DFT results

formula; space group; case; functional; remark; magnetization M [Bohr magnetons per atom]
Fe6NO; R-3; -; r2SCAN; -; 2.19
Nb3WCo2Ge3; Amm2; -; r2SCAN; -; 0.15
CrMnAs2; Pmn21; under biaxial strain of +1% in the (100) plane; HSEsol; doubtful: it relaxed to a cell whose proportions differ from the given one's by over 8%; 1.75
Fe2Pt3Pd7; C2/m; +3.6% [010]/[100] shear strain; vdW-DF-cx; -; 0.74
CuOF; C2/m; -; BEEF-vdW; doubtful: the run may have ended in a false, metastable or unconverged electronic or spin state; 0.00
Ti5VAlC3; R3m; uniaxial strain ε = +0.5% along [0001]; r2SCAN; -; 0.10
full-Heusler ZrCo2Ga; Fm-3m; under biaxial strain of -2% in the (001) plane; r2SCAN; -; 0.26
ScFeSb; P63mc; ferromagnetic order; r2SCAN; -; 0.64
Mg2MnPN4; Fmm2; -; r2SCAN; -; 0.00
Co2Pd3Ni3; Pmmm; -; r2SCAN; -; 0.94
VInF3; Pm-3m; -; LDA; -; 0.00
Ti2Si2O7; C2/m; +2.25% strain along the [010] axis, no transverse cell relaxation; vdW-DF; -; 0.18
MnFe3; Pmma; uniaxial strain ε = +3% along [100]; r2SCAN; -; 2.92
VFe5Cu2; I4/mmm; -; WC; doubtful; 1.35
Sc3Ag3VTe8; R-3m; at p = 3 GPa; r2SCAN; -; 0.11
Tl2RuCl2Br4; C2/m; -1.5% biaxial strain in the (010) plane; SOGGA; -; 0.22